Computed values

Sr/Ti co-substituted AlN in the layered hexagonal phase, kept flat, with cation-site fractions of 12.5% and 12.5%, respectively, fully relaxed, single Al36Sr6Ti6N48 SQS by LDA (remark: not checked against measurements) => lattice constant a 3.459 Å, lattice constant c 4.182 Å